Computed values

r²SCAN+rVV10 gives a 2D slab of tetragonal TlCdF2Br (P4mm, No. 99) (1 monolayer) (remark: doubtful) an ionization potential of 2.91 eV.

GGA-PBEsol gives the (100) surface plane of tetragonal CsAlTe2 (I4/mcm, No. 140) (9.0 Å thick) an ionization potential of 5.30 eV.